DFT results

crystal  theory  breaking Si-I bond distance at the TS [Å]  magnitude of the imaginary frequency at the transition state in the rigid-slab approximation [cm^-1]  net adsorbate charge at the transition state from Bader analysis [e]  ZPE(TS) − ZPE(reactant state) [eV]
I atom transfer from adsorbed SiICH3 to the Si-terminated Mo5Si3(110) surface, leaving SiCH3*  rev-vdW-DF2  2.81  47  -0.20  -0.01